Calculated properties

According to PBEsol, SrPdC3 (P6/mmm) has an Allen–Dynes logarithmic average frequency of 20.4 meV, a London magnetic penetration depth of the defect-free crystal of 53 nm, a ξ_clean of 2722 nm and an electron–phonon coupling constant times mean square phonon energy of 1403 meV². According to PBEsol, Ac2PdTl4In4 (P4/mmm) has an Allen–Dynes logarithmic average frequency of 6.5 meV, a London magnetic penetration depth of the defect-free crystal of 54 nm, a ξ_clean of 1272 nm and an electron–phonon coupling constant times mean square phonon energy of 34 meV². According to PBEsol, ε-TiH2 (I4/mmm) has an Allen–Dynes logarithmic average frequency of 19.8 meV and an electron–phonon coupling constant times mean square phonon energy of 639 meV². At the PBEsol level, PdPtAuH (I4mm) shows an Allen–Dynes logarithmic average frequency of 18.5 meV and an electron–phonon coupling constant times mean square phonon energy of 358 meV². At the PBEsol level, Mg3GaN (Pm-3m) shows an Allen–Dynes logarithmic average frequency of 22.7 meV and an electron–phonon coupling constant times mean square phonon energy of 302 meV². According to PBEsol, K2GaPb6 (P-3m1) has an Allen–Dynes logarithmic average frequency of 3.6 meV, a London magnetic penetration depth of the defect-free crystal of 83 nm, a ξ_clean of 101 nm, a Fermi-surface variation of the superconducting energy gap Δ of 30 % and an electron–phonon coupling constant times mean square phonon energy of 41 meV². According to PBEsol, MoTc2Al (Fm-3m) has an Allen–Dynes logarithmic average frequency of 20.3 meV, a London magnetic penetration depth of the defect-free crystal of 46 nm, a ξ_clean of 281 nm, a Fermi-surface variation of the superconducting energy gap Δ of 96 % and an electron–phonon coupling constant times mean square phonon energy of 243 meV². According to PBEsol, Ra2CuZn (R3m) has an Allen–Dynes logarithmic average frequency of 6.9 meV and an electron–phonon coupling constant times mean square phonon energy of 28 meV². At the PBEsol level, C14 Laves phase Na2Ba shows an Allen–Dynes logarithmic average frequency of 7.0 meV and an electron–phonon coupling constant times mean square phonon energy of 13 meV². According to PBEsol, LaCuAl3 (I4mm) has an Allen–Dynes logarithmic average frequency of 18.3 meV and an electron–phonon coupling constant times mean square phonon energy of 116 meV². According to PBEsol, Ra2PtAu (Amm2) has an Allen–Dynes logarithmic average frequency of 6.4 meV and an electron–phonon coupling constant times mean square phonon energy of 13 meV². According to PBEsol, Y3Sc6Tl2PbC3 (P4/mmm) has an Allen–Dynes logarithmic average frequency of 26.2 meV and an electron–phonon coupling constant times mean square phonon energy of 145 meV².